transition-state theory on r²SCAN+rVV10 gives methanethiol adsorbed on methylated amorphous SiO2 (a model of SiOCH), with 2.8 Si-CH3 and 1.4 OH per nm² (1.45 nm² cell, gas at 10 Pa) (remark: not checked against measurements; one patch of a glass that a learned potential made; the slab may have a lower form) a log10(equilibrium coverage) of the molecularly adsorbed species at 250 °C, as a fraction of sites and with reactions neglected of -6.8. transition-state theory on optB88-vdW//r²SCAN+rVV10 gives tricarbonyl(2,3-dimethylbutadiene)ruthenium adsorbed on a full inhibitor layer of aniline (bound by aniline → C6H6N* + ½ H2; 1.9 per nm²) on bare Ru(0001) (1.57 nm² cell, gas at 10 Pa) (remark: not checked against measurements; it binds more strongly between the inhibitors; with estimated vibrations) a log10(equilibrium coverage) of the molecularly adsorbed species at 250 °C, as a fraction of sites and with reactions neglected of -6.3. transition-state theory on optB88-vdW//r²SCAN+rVV10 gives MoO2Cl2 adsorbed on a full inhibitor layer of acetic acid (bound by AcOH → C2H3O2* + ½ H2; 7.4 per nm²), less one molecule per cell, on clean (110) surface of tungsten (in-plane cell area 1.48 nm², pressure of the gas 10 Pa) (remark: not checked against measurements; the inhibitors move aside, over an unknown barrier; with estimated vibrations) a log10(equilibrium coverage) of the molecularly adsorbed species at 400 °C, as a fraction of sites and with reactions neglected of -5.9. transition-state theory on r²SCAN+rVV10 gives MoO2Cl2 adsorbed on a full inhibitor layer of butylamine (bound by BuNH2 + OH* → C4H10N* + H2O; 3.6 per nm²), less one molecule per cell, on amorphous Al2O3 surface with an OH density of 7.2 nm⁻² (in-plane cell area 1.11 nm², pressure of the gas 10 Pa) (remark: not checked against measurements; one patch of a glass that a learned potential made; the slab has a lower form; with estimated vibrations) a log10(equilibrium coverage) of the molecularly adsorbed species at 400 °C, as a fraction of sites and with reactions neglected of -3.7. transition-state theory on optB88-vdW//r²SCAN+rVV10 predicts that Mo(CO)6 adsorbed on a full inhibitor layer of butanal (bound by butanal → C4H8O*; 0.9 per nm²) on a-Si3N4 surface bearing 4.3 NH2 groups and 4.3 NH groups per nm² (in-plane cell area 1.16 nm², pressure of the gas 10 Pa) (remark: not checked against measurements; one patch of a glass that a learned potential made; the slab has a lower form; with estimated vibrations) has a log10(equilibrium coverage) of the molecularly adsorbed species at 250 °C, as a fraction of sites and with reactions neglected of -6.1. transition-state theory on rev-vdW-DF2//r²SCAN+rVV10 predicts that (cyclopentadienyl)tris(dimethylamido)hafnium adsorbed on a full inhibitor layer of acetylacetone (enol) (bound by Hacac + OH* → C5H7O2* + H2O; 3.3 per nm²) on amorphous HfO2 with 6.7 OH per nm² (1.19 nm² cell, gas at 10 Pa) (remark: not checked against measurements; one patch of a glass that a learned potential made; with estimated vibrations) has a log10(equilibrium coverage) of the molecularly adsorbed species at 250 °C, as a fraction of sites and with reactions neglected of -10.2. transition-state theory on optB88-vdW//r²SCAN+rVV10 gives butyltrihydroxysilane adsorbed on bare Cu(111) (0.88 nm² cell, gas at 10 Pa) (remark: not checked against measurements; crowded by its periodic images) a log10(equilibrium coverage) of the molecularly adsorbed species at 250 °C, as a fraction of sites and with reactions neglected of -4.8. transition-state theory on rev-vdW-DF2//r²SCAN+rVV10 gives tetrakis(dimethylamido)hafnium adsorbed on a full inhibitor layer of trimethoxy(propyl)silane (bound by Si(nPr)(OMe)3 → SiC5H13O2* + CH2O* + ½ H2; 2.0 per nm²), less one molecule per cell, on clean (110) surface of molybdenum (in-plane cell area 1.54 nm², pressure of the gas 10 Pa) (remark: not checked against measurements; with estimated vibrations) a log10(equilibrium coverage) of the molecularly adsorbed species at 250 °C, as a fraction of sites and with reactions neglected of -12.3.